DFT results

Crystal  Space group  System  Method  Remark  Result
zinc-blende BAs  -  Ar<sub>i</sub> migration, path: the lowest for long-range travel, charge 0  r²SCAN  not checked against measurements  migration barrier 1.82 eV; volume of migration, defined as +∂E<sub>m</sub>/∂p 4.9 Å^3; strain derivative of the migration barrier for biaxial strain in the (001) plane (tensile positive), minimum over orientations -88 meV/%; biaxial strain sensitivity of the activation energy for migration, (001) plane, tension positive, signed maximum over orientations -22 meV/%; (∂E<sub>m</sub>/∂ε)_min over orientations, uniaxial stress along [110], tension positive -128 meV/%; largest (most positive) strain coefficient of the migration energy among orientations, under uniaxial tension along [110] 47 meV/%
Ni2Al3  P-3m1  Ru migration by the vacancy mechanism, on Al's site, paired with a vacancy of Al  optB86b-vdW on r²SCAN geometries  not checked against measurements; activation energies built on it missed their lab check  E<sub>m</sub> in the (001) plane 1.38 eV; upper bound on the 3D migration barrier 1.45 eV; maximum saddle-point energy of the dopant-moving jumps, with the lowest dopant–vacancy pair as zero 1.40 eV
Sc-Al compound ScAl  Pm-3m  Ag diffusing by the vacancy mechanism, occupying the Al lattice site, associated with a missing Al atom  PBEsol on r²SCAN geometries  not checked against measurements; the whole cell distorts, so it may depend on the cell's size; an upper bound; activation energies built on it missed their lab check  3D migration barrier 2.56 eV; maximum saddle-point energy of the dopant-moving jumps, with the lowest dopant–vacancy pair as zero 2.31 eV
molybdenum carbide MoC  P-6m2  In<sub>i</sub> migration  RPBE on r²SCAN geometries  not checked against measurements  E<sub>m</sub> in the (001) plane 2.13 eV; upper bound on the 3D migration barrier 3.74 eV; dissolution energy of In at the rate-limiting saddle point (reference: bulk indium) 14.09 eV; true interstitial energy above the ground-state configuration on a host lattice site 1.85 eV; activation energy for migration as a true interstitial, with no stop on a host atom's site 3.26 eV
diffusion of the pair of substitutional W and a vacancy on Al sites along the Σ5 (310)[001] symmetric tilt grain boundary in CsCl-type RhAl  -  -  RPBE  not checked against measurements  diffusion barrier along [1-30] 4.03 eV
NbSi2  P6222  Nb migration by the vacancy mechanism, self-diffusion  PBEsol on r²SCAN geometries  not checked against measurements; an upper bound; activation energies built on it missed their lab check  diffusion barrier along [001] 4.77 eV; upper bound on the 3D migration barrier 4.98 eV
tungsten silicide WSi<sub>2</sub>  I4/mmm  Ir diffusing by the vacancy mechanism, Ir substituting for Si together with an Si vacancy as the initial state, whose lowest-energy solute-vacancy complex places Ir on an W site  PBEsol on r²SCAN geometries  not checked against measurements; an upper bound; sensitive to the numerical settings; activation energies built on it missed their lab check  E<sub>m</sub> in the (001) plane 1.08 eV; upper bound on the 3D migration barrier 3.35 eV; maximum saddle-point energy of the dopant-moving jumps, with the lowest dopant–vacancy pair as zero 0.58 eV
Os-Al compound OsAl  Pm-3m  Y diffusing by the vacancy mechanism, occupying the Os lattice site, associated with a missing Os atom  r²SCAN  not checked against measurements; an upper bound; activation energies built on it missed their lab check  3D migration barrier 2.79 eV; maximum saddle-point energy of the dopant-moving jumps, with the lowest dopant–vacancy pair as zero 1.01 eV